Calculated properties

DD-PBE0 on HSE06 geometries gives an Os dopant on a Ti site (OsTi) in tetragonal strontium titanate (space group I4/mcm) (charge +1, spin 3/2, about C1 symmetry, nucleus: O with 1 Os at 1.93 Å, 1 Ti at 2.06 Å and 2 Sr at 2.73 to 2.75 Å, 1.93 Å from the atom with the most spin) (remark: some of the distortion may be the host's own) an isotropic hyperfine parameter a for ¹⁷O of -2.57 MHz, an anisotropic ¹⁷O hyperfine coupling constant b (A∥ = a + 2b) of 4.57 MHz, a nuclear quadrupole coupling constant of ¹⁷O of -4.01 MHz and an integrated spin magnetization in the atom's Voronoi volume of 0.171 electrons.
BEEF-vdW on rev-vdW-DF2 geometries gives an ordered monolayer of the phosphonic acid C12H27O3P (R-PO(OH)2 → RPO3H* + H*, R = dodecyl, H* on a surface anion) on pristine AlN(10-10) (3.24 molecules/nm², 1 per cell) (remark: not checked against measurements; protons moved, so the layer isn't quite the equation's product) a ΔE_rxn per molecule (vs uncoated surface + gas, negative if favourable) of -7.01 eV.
PBEsol on rescaled r2SCAN geometries predicts that cleavage fracture on (110) planes in strontium fluoride (SrF2) (space group Fm-3m) (fluorite type, stepped separation surface, surface cell 4.09 × 11.58 Å) (remark: not checked against measurements) has a relaxed W_sep (two-surface total, lowest-energy r2SCAN geometry found) of 1.039 J/m².
rev-vdW-DF2 gives the band of the bend of IrH bonded to 9 Ir (the higher in wavenumber of 2 such; one mode per cell) at the reacting site after the step Pt(MeCp)Me3 → C9H15Pt* + H* (Pt(MeCp)Me3 dissociates at a C-H bond of the ring's methyl) on O/Ir(111) at θ = 1/4 ML, fcc hollow sites, (2×2) (cell area 1.0 nm²) (remark: such values missed their lab check in r2SCAN+rVV10; the product may have lower forms) a harmonic frequency ω of 524 cm^-1.
rev-vdW-DF2 on r2SCAN+rVV10 geometries gives one H atom on free-standing monolayer 1H-WS2 lacking two S atoms, one from each face and as near each other as possible (remark: r2SCAN+rVV10 missed the one such barrier measured; only between two bound sites, not for getting free; leaving the opening costs more; partly strain, at r2SCAN+rVV10's lattice constant) a ΔE‡ for passage through the sheet (from the landing site) of 0.56 eV.
LAK on r2SCAN geometries predicts that an O atom (bonded to 1 In and 3 Zn; 3.41 Å from the defect) at interstitial H (charge +1; as a hydroxyl; nearest metals Zn at 2.4 Å, Zn at 2.6 Å, Zn at 2.6 Å, Zn at 2.8 Å and Zn at 2.9 Å) in In-Zn-O in the amorphous phase (In:Zn at. ratio 1:5) (remark: such values missed their lab check; a learned potential made the glass; includes a lasting rearrangement of the glass) has a NQCC C_Q for ¹⁷O of 1.72 MHz.
rev-vdW-DF2 predicts that the band of the scissor of SH2 bonded to Zn (3 modes per cell) at the reacting site before the step S-H* + HfCl4 → S-HfCl3* + HCl on zinc-blende ZnS(110), with one H2S for each top Zn, a third of them split into SH and H (1.2 nm² cell) has a mean harmonic wavenumber weighted by IR intensity of 1126 cm^-1.
TASK on r2SCAN geometries predicts that InAs (F-43m) with Ga on 1.56% of the In sites (2.8×10²⁰ cm⁻³) (periodic array of neutral dopants, at the undoped r2SCAN+rVV10 lattice, no spin-orbit coupling) (remark: the same calculation in HSE06 missed its lab check) has a calculated energy gap change due to doping, between the band edges of host character of -0.015 eV.
r2SCAN meta-GGA predicts that an O atom (neighbours Ga at 1.83 Å (which has 4 O), Zn at 1.95 Å (4 O), In at 2.08 Å (6 O); 1.52 Å from the defect) at an O vacancy (charge +2; the missing O was bonded to 2 In and 1 Ga; nearest metals Ga at 2.2 Å, In at 2.3 Å, In at 2.4 Å, Zn at 3.0 Å and In at 3.0 Å) in amorphous In-Ga-Zn-O (In:Ga:Zn = 4:1:1) (remark: not checked against measurements; a learned potential made the glass; includes a lasting rearrangement of the glass; without the cell's charged background, about 0.2 eV higher per unit of positive charge; with the core hole its sign may differ) has an O 1s binding energy shift in the initial-state approximation, relative to the O mean in the pristine film of 0.36 eV and an O 1s binding energy shift in the initial-state approximation, relative to the same atom without the defect of 0.70 eV.
r2SCAN meta-GGA gives In_Hf point defect close to the interface of amorphous HfO2 on amorphous InGa3Zn2O8 (distance to interface 2 = 5.7 Å, in a-HfO2, O coordination number 7) (remark: one site in one model; the glass itself may hold the carrier; includes a wider rearrangement of the stack; involves a charge at which the stack's own anions bond to each other; not converged with the cell's size; the same calculation in HSE06 missed its lab check) a trap energy ET − EV for the +1/-1 transition, with respect to the a-InGa3Zn2O8 valence band of 0.09 eV.
r2SCAN+rVV10//rev-vdW-DF2 gives the reaction AlH2(Me-amd)* → AlH(Me-amd)* + H* on Co(0001) (Me-amd: N,N'-dimethylacetamidinate) (remark: the same calculation in rev-vdW-DF2 missed its lab check; the barrier may be too low, as DFT didn't follow the whole path; the top lies below the separated reactants or products) a reaction barrier measured from the adsorbed reactant of -0.02 eV and a transition-state energy referenced to the vapor-phase reactant of -2.49 eV.
r2SCAN + T-matrix and Boltzmann transport gives interstitial Na (Na_i) in hexagonal gallium nitride (defect charge +1, conc. 1E20 cm-3, w/o free-carrier scattering, directional avg.) (remark: this method missed its lab check on dopants that give free carriers; the defect's scattering is probably a little low) a phonon thermal conductivity kph at 300 K for a Casimir length of 20 nm of 15.7 W/(m·K), a phonon thermal conductivity kph at 300 K for a Casimir length of 100 nm of 34.6 W/(m·K) and a phonon thermal conductivity kph at 300 K for a Casimir length of 1000 nm of 75.1 W/(m·K).
PBEsol on HSE06 geometries predicts that the F–F complex (FO–FO) in rutile titanium dioxide (space group P4_2/mnm) (charge 0, spin 1, about C2 symmetry, nucleus: Ti with 6 O at 1.87 to 2.03 Å, 2.87 Å from the atom with the most spin, mean of 2 alike) (remark: hardly checked against measurements for such a metal; much of the isotropic part may be the PAW potential's error; the orbital term is left out, and may be large) has a ⁴⁷Ti isotropic hyperfine coupling constant of 1.78 MHz.
r2SCAN + T-matrix and Boltzmann transport predicts that Fe on Sn's site in rutile SnO2 (space group P42/mnm) (charge -1, 5 unpaired electrons, no free-carrier scattering, 1e20 defects/cm³, averaged over directions) (remark: this method missed its lab check on dopants that give free carriers; the defect's scattering is probably a little low; leaves out scattering by the defect's spin or reorientation) has a phonon thermal conductivity kph at 300 K for a Casimir length of 20 nm of 11.5 W/(m·K), a phonon thermal conductivity kph at 300 K for a Casimir length of 100 nm of 22.0 W/(m·K) and a phonon thermal conductivity kph at 300 K for a Casimir length of 1000 nm of 34.6 W/(m·K).
r2SCAN on HSE06 geometries predicts that the Ti–C complex (TiHf–CO) in o-hafnium oxide (space group Pca2_1) (charge +1, spin 1/2, on the O site with 3 Hf at a mean 2.10 Å, about C1 symmetry, nucleus: O with 3 Hf at 2.04 to 2.12 Å, 2.64 Å from the atom with the most spin) (remark: this charge is never the stable one; the electron may be partly the host's own) has a nuclear quadrupole coupling constant of ¹⁷O of 1.76 MHz and an integrated spin magnetization in the atom's Voronoi volume of 0.027 electrons.
HSE06 hybrid DFT predicts that interstitial Ti (Ti_i) in ordered inverse spinel zinc orthostannate (space group P4_122) (remark: a lower state may be missing; less sure for a partly filled d or f shell; the host's gap may be too narrow; the guest may have taken a host atom's site; this method missed its lab check) has an ε(4+/3+) − Ev of 2.26 eV and an Ec − ε(4+/3+) of 1.05 eV.